First-principles data

When an O atom (bonded to 1 In and 2 Ga at 1.84 to 2.14 Å) in a-InGaZnO (In:Ga:Zn = 1:2:1) (defect-free, quenched sample 3) is calculated with r2SCAN with semicore states (remark: such values missed their lab check; a learned potential made the glass), the quadrupole coupling C_Q of ¹⁷O is 4.77 MHz.
When an O atom (bonded to 3 Ga; 3.12 Å from the defect) at an O vacancy (charge +2; the missing O was bonded to 3 Ga; nearest metals Ga at 2.4 Å, Ga at 2.4 Å, Ga at 3.0 Å, Ga at 3.2 Å and Ga at 3.5 Å) in Ga₂O₃ in the amorphous phase is calculated with LAK on r2SCAN geometries (remark: such values missed their lab check; a learned potential made the glass; includes a lasting rearrangement of the glass), the quadrupole coupling C_Q of ¹⁷O is 3.48 MHz.
When an O atom (bonded to 3 In and 1 Ga; to 2 In and 1 Ga without the defect; 2.64 Å from the defect) at an O vacancy (charge 0; the missing O was bonded to 1 In, 1 Ga and 2 Zn; nearest metals Zn at 1.7 Å, In at 1.7 Å, Ga at 2.0 Å, Zn at 2.4 Å and Zn at 3.5 Å) in a-InGaZnO (In:Ga:Zn = 2:1:3) is calculated with r2SCAN meta-GGA (remark: such values missed their lab check; a learned potential made the glass; it may ionize in a larger cell; includes a lasting rearrangement of the glass), the quadrupole coupling C_Q of ¹⁷O is 3.07 MHz and the field-gradient asymmetry η is 0.20.
We ran LAK on r2SCAN geometries on an O atom (bonded to 2 In and 1 Zn; 3.76 Å from the defect) at interstitial H (charge -1; as a hydroxyl; nearest metals Ga at 2.3 Å, Zn at 2.5 Å, In at 2.7 Å, In at 2.8 Å and Zn at 2.8 Å) in a-InGaZnO (In:Ga:Zn = 2:1:1) (remark: such values missed their lab check; a learned potential made the glass; it may ionize in a larger cell; metals trap two of the electrons, and in HSE06 such forms are almost never as stable as charge +1; includes a lasting rearrangement of the glass) and found that its quadrupole coupling C_Q of ¹⁷O is 5.10 MHz.
We ran HSE06 on r2SCAN geometries on an O atom (bonded to 2 In and 1 Ga; 1.77 Å from the defect) at an O vacancy holding one H (charge -1; as H on metal; the missing O was bonded to 3 In; nearest metals In at 1.9 Å, In at 2.0 Å, In at 2.2 Å, Zn at 3.0 Å and In at 3.1 Å) in InGaZnO₄ in the amorphous phase (remark: such values missed their lab check; a learned potential made the glass; it may ionize in a larger cell; metals trap two of the electrons, and in HSE06 such forms are almost never as stable as charge +1) and found that its quadrupole coupling C_Q of ¹⁷O is -3.99 MHz.
We ran r2SCAN with semicore states on an O atom (bonded to 1 In and 3 Zn at 1.96 to 2.14 Å) in In-Zn-O in the amorphous phase (In:Zn at. ratio 1:3) (defect-free, quenched sample 2) (remark: such values missed their lab check; a learned potential made the glass) and found that its quadrupole coupling C_Q of ¹⁷O is -1.35 MHz.
When an O atom (bonded to 2 In and 2 Ga; 4.00 Å from the defect) at interstitial H (charge -1; as a hydroxyl; nearest metals Ga at 2.4 Å, Ga at 2.4 Å, Ga at 2.4 Å, Ga at 2.5 Å and Ga at 2.8 Å) in amorphous In-Ga-Zn oxide (In:Ga:Zn = 1:4:1) is calculated with HSE06 on r2SCAN geometries (remark: such values missed their lab check; a learned potential made the glass; it may ionize in a larger cell; metals trap two of the electrons, and in HSE06 such forms are almost never as stable as charge +1), the quadrupole coupling C_Q of ¹⁷O is -2.78 MHz.
We ran r2SCAN with semicore states on an O atom (bonded to 2 In and 2 Zn at 1.92 to 2.44 Å) in In-Zn-O in the amorphous phase (In:Zn at. ratio 1:1) (defect-free, quenched sample 2) (remark: such values missed their lab check; a learned potential made the glass) and found that its quadrupole coupling C_Q of ¹⁷O is -1.22 MHz.
We ran r2SCAN meta-GGA on an O atom (neighbours Ga at 1.77 Å (which has 4 O), Ga at 1.80 Å (4 O); 2.2 Å from the defect) at an O vacancy (charge +2; the missing O was bonded to 1 In and 2 Ga; nearest metals Ga at 2.0 Å, In at 2.4 Å, Ga at 2.5 Å, Ga at 3.4 Å and Ga at 3.7 Å) in In-Ga-O in the amorphous phase (In:Ga at. ratio 1:5) (remark: such values missed their lab check; a learned potential made the glass; the structure isn't a minimum in HSE06; includes a lasting rearrangement of the glass) and found that its quadrupole coupling C_Q of ¹⁷O is -7.01 MHz and its field-gradient asymmetry η is 0.69.
When an O atom (bonded to 1 Ga and 2 Zn; 3.72 Å from the defect) at interstitial H (charge -1; as a hydroxyl; nearest metals Ga at 2.4 Å, Zn at 2.4 Å, Zn at 2.7 Å, Zn at 3.1 Å and Zn at 3.2 Å) in Ga-Zn-O in the amorphous phase (Ga:Zn at. ratio 1:1) is calculated with r2SCAN meta-GGA (remark: such values missed their lab check; a learned potential made the glass; metals trap two of the electrons, and in HSE06 such forms are almost never as stable as charge +1; includes a lasting rearrangement of the glass), the quadrupole coupling C_Q of ¹⁷O is 4.93 MHz and the field-gradient asymmetry η is 0.29.
When an O atom (bonded to 2 Ga and 1 Zn at 1.83 to 2.06 Å) in a-InGaZnO (In:Ga:Zn = 1:3:2) (defect-free, quenched sample 3) is calculated with HSE06 on r2SCAN geometries (remark: such values missed their lab check; a learned potential made the glass), the quadrupole coupling C_Q of ¹⁷O is 4.29 MHz.
When an O atom (bonded to 2 In and 2 Zn at 1.92 to 2.24 Å) in amorphous In-Ga-Zn oxide (In:Ga:Zn = 3:1:1) (defect-free, quenched sample 3) is calculated with r2SCAN meta-GGA (remark: such values missed their lab check; a learned potential made the glass), the quadrupole coupling C_Q of ¹⁷O is 2.14 MHz and the field-gradient asymmetry η is 0.59.
When an O atom (bonded to 1 In and 2 Ga at 1.85 to 2.07 Å) (the lower in coupling of 2 such) in In-Ga-O in the amorphous phase (In:Ga at. ratio 1:2) (defect-free, quenched sample 1) is calculated with HSE06 on r2SCAN geometries (remark: such values missed their lab check; a learned potential made the glass), the quadrupole coupling C_Q of ¹⁷O is 4.83 MHz.
When an O atom (bonded to 4 In; 2.94 Å from the defect) at an O vacancy holding two H (charge +2; as one H on metal and a hydroxyl; the missing O was bonded to 4 In; nearest metals In at 2.1 Å, In at 2.2 Å, In at 2.3 Å, In at 2.6 Å and In at 3.6 Å) in In-Ga-O in the amorphous phase (In:Ga at. ratio 2:1) is calculated with HSE06 on r2SCAN geometries (remark: such values missed their lab check; a learned potential made the glass; the sign means little, as η is near 1), the quadrupole coupling C_Q of ¹⁷O is -1.83 MHz.
We ran r2SCAN with semicore states on an O atom (bonded to 3 In and 1 Zn at 1.95 to 2.43 Å) in In-Zn-O in the amorphous phase (In:Zn at. ratio 5:1) (defect-free, quenched sample 1) (remark: such values missed their lab check; a learned potential made the glass) and found that its quadrupole coupling C_Q of ¹⁷O is 3.77 MHz.
We ran HSE06 on r2SCAN geometries on an O atom (bonded to 2 In and 2 Zn; 3.10 Å from the defect) at an O vacancy holding one H (charge +1; as H on metal; the missing O was bonded to 3 In; nearest metals In at 2.1 Å, In at 2.3 Å, In at 2.6 Å, In at 2.9 Å and In at 3.3 Å) in a-InGaZnO (In:Ga:Zn = 5:1:6) (remark: such values missed their lab check; a learned potential made the glass) and found that its quadrupole coupling C_Q of ¹⁷O is -1.35 MHz.